First-principles data

formula  space group  case  theory  remark  result
shorted metal-ferroelectric-metal structure of Pca2_1 Hf0.5Zr0.5O2(001) with Ti-terminated TiN(111) as top and bottom electrodes  -  8 cation planes thick, ordered alloy, rock-salt TiN strained to fit the film, abrupt single-domain model, polarization counted from cubic fluorite, with Nb in place of all the outermost cations and 1/2 O added for each outermost cation at its top interface, polarized away from the top interface  RPBE on r²SCAN+rVV10 geometries  not checked against measurements; the film became distorted at an interface; the reference film became distorted at an interface  change in electron barrier height at the top interface relative to the stoichiometric interface 0.66 eV
Ge(111), with one H on each top Ge atom  -  etch step (*Ge)3Ge(OH) + H2O(g) + NH3(g) → (*Ge)2Ge(OH)2 + *GeH + NH3(g) (H2O breaking the Ge-Ge back bond, with NH3 as the proton's relay), 1.25 nm² cell  r²SCAN+rVV10  -  ZPE(TS) − ZPE(adsorbed reactant) -0.14 eV; ΔZPE (separated reactants → TS) 0.03 eV; zero-point correction ΔE_ZPE to the adsorption energy of the co-adsorbed reactant pair 0.17 eV; change in zero-point energy from isolated reactants to isolated products -0.03 eV
Al(C2H5)3* → Al(C2H5)2* + C2H5* on the (110) face of NiAl, Al/Ni-terminated, with 3.2 C2H5 nm⁻² preadsorbed  -  0.94 nm² cell  r²SCAN+rVV10//rev-vdW-DF2  the same calculation in rev-vdW-DF2 missed its lab check on clean surfaces' barriers; the saddle has no imaginary mode on a rigid slab; any barrier to entering the layer is left out  apparent activation barrier, referenced to the gas-phase reactant -1.14 eV
Hf(CH3O)4 + NH2 → Hf(CH3O)3(HCHO) + NH3 (abstraction, gas phase)  -  -  transition-state theory with Eckart tunneling on ωB97M-V//ωB97X-D3(BJ)  not checked against measurements; overstated, as the saddle lies below the reactants  log10 k at 100 °C (high-pressure limit, k in cm³ molecule⁻¹ s⁻¹) -12.0; log10 k at 200 °C (high-pressure limit, k in cm³ molecule⁻¹ s⁻¹) -12.3; log10 k at 300 °C (high-pressure limit, k in cm³ molecule⁻¹ s⁻¹) -12.4; log10 k at 400 °C (high-pressure limit, k in cm³ molecule⁻¹ s⁻¹) -12.4
HfZrO4  Pc  Si on Hf's site next to Si on Hf's site, polar orthorhombic phase, Hf and Zr in alternate (001) planes, charge +1, spin 1/2, about C1 symmetry, nucleus: Zr with 7 O at 2.09 to 2.29 Å, 3.7 Å from the atom with the most spin  PBEsol on HSE06 geometries  a lower, rearranged state exists; the isotropic part is numerically unsure by about 3 MHz; the isotropic part lacks core polarization  ⁹¹Zr Fermi contact term A_iso 2.34 MHz
Al  Fm-3m  bound vacancy–phosphorus pair, P next to 12 Al  RPBE on rescaled r²SCAN geometries  not checked against measurements  interstitial P–vacancy binding energy without zero-point correction (positive = attractive) 2.22 eV; Eb(P–vacancy) for interstitial P (positive = bound, incl. r²SCAN ZPE) 2.26 eV
Cu on Ga's site with added H near the interface of amorphous SiO2 on amorphous InGaZnO4  -  2.8 Å into the amorphous InGaZnO4 from interface 1  HSE06  one site in one model; the glass itself may hold the carrier; involves a charge at which the stack's own anions bond to each other; a broken-symmetry spin state; not checked against measurements  Et − Ev (+3/+2), a-InGaZnO4 0.22 eV
InAl3P4  P-43m  La-for-Al substitution, an ordered alloy  r²SCAN with HSE06 band edges  -  zero-phonon line for electron capture in charge state +1 2.18 eV; Franck–Condon shift for electron capture at charge +1 0.30 eV; average phonon energy for electron capture in charge state +1 28 meV; classical barrier for nonradiative electron capture in the +1 charge state 3.01 eV; emission bandwidth at 300 K for electron capture by a center of charge +1 0.30 eV
one Br atom on free-standing graphene with a divacancy whose 4 rim atoms are replaced by N  -  -  RPBE-D3(0) on r²SCAN+rVV10 geometries  r2SCAN+rVV10 missed the one such barrier measured; partly strain, at r2SCAN+rVV10's lattice constant  TS energy for crossing the sheet (free-atom reference) 2.91 eV; transition-state energy for passing through the sheet, relative to ½ Br2 4.02 eV; penetration TS energy referenced to an adatom on the defect-free sheet 3.71 eV
layer-doped Pca21 HfO2 (Y cation fraction 12.5%, adjacent cation planes parallel to the ab plane filled in succession, charge compensated by vacancies on 3.12% of the O sublattice)  -  stress-free, Hf28Y4O62 cell, uniform polarization reversal with the polar and spacer layers swapping roles  r²SCAN+rVV10  not checked against measurements; a more distorted form of the stress-free polar phase is lower  polarization switching barrier 36.6 meV per formula unit; ΔE between final and initial polarization states, E_final − E_initial, with dopants kept on their original sites 20.6 meV per formula unit; ½ΔP on switching, c-axis component 43.1 μC/cm²
gas-phase ion-pair formation e⁻ + Rh(NMe2) → Rh⁻ + NMe2⁺ (rearranged) + e⁻  -  -  PBE0-D3(BJ)//ωB97X-D3(BJ)  not checked against measurements; an atom's spin-orbit lowering may be too small  reaction threshold energy from thermochemistry at 0 K 7.10 eV
(10-14) MgCl2 surface  -  ligand transfer Cl* + Ga(CH3)3 → CH3* + GaCl(CH3)2, which hands CH3 to a top Mg atom (originally bonded to 5 Cl), 1.56 nm² cell  ωB97M-V//r²SCAN+rVV10  r2SCAN+rVV10 missed its lab check on barriers; no saddle was found  reaction barrier with respect to the adsorbed reactant 2.00 eV; overall barrier height with desorption, max(Ej − Ei) for state j after state i 2.00 eV
amorphous InGaZnO4 surface with 6.9 OH groups per nm²  -  band of the symmetric Si-O stretch of O bonded to Ga and Si (mixed with the Ga-O stretch of O bonded to Ga and Si; one mode per cell) at the reacting site after the step O-H* + O-SiH2(NHtBu)* → (O)2SiH2* + tBuNH2 (earlier: SiH2(NHtBu)2 binds at O-H and loses NHtBu as tBuNH2), 1.2 nm² cell  r²SCAN+rVV10  such values missed their lab check in r2SCAN+rVV10; one small patch, and a learned potential made the glass; the product may have lower forms  harmonic vibrational wavenumber ν̃ 957 cm-1; harmonic wavenumber after deuteration (H → D) 955 cm-1
oxygen interstitial close to the amorphous HfO2/amorphous InGa3Zn2O8 interface  -  1.1 Å into the amorphous InGa3Zn2O8 from interface 1, bonded to 1 Hf + 1 O at charge +2, bonded to 1 Ga + 1 Hf + 1 In at charge -2  HISS  one site in one model; includes a wider rearrangement of the stack; not converged with the cell's size; the same calculation in HSE06 missed its lab check  effective electron correlation energy, U_eff, of the defect in charge state 0 1.11 eV; effective electron correlation energy, U_eff, of the defect in charge state -1 -1.20 eV
(111) BaF2 surface  -  ligand transfer F* + BCl3 → Cl* + BFCl2, which hands Cl to a top Ba atom (originally bonded to 7 F), 1.48 nm² cell  RPBE//r²SCAN+rVV10  not checked against measurements  energy of the deepest well located, relative to the separated reactants -1.18 eV; reaction energy from the strongest-bound state located to the separated products 0.51 eV
hexagonal La2O3  -  defect pair of a N-for-O substitution and a La monovacancy, charge -3, spin 1/2, on the O site with 6 La at a mean 2.73 Å, about C1 symmetry, nucleus: La with 6 O at 2.38 to 2.75 Å and 1 N at 2.74 Å, 2.74 Å from the atom with the most spin, mean of 2 alike  r²SCAN on HSE06 geometries  -  N↑ − N↓ in the atom's Voronoi cell -0.003 electrons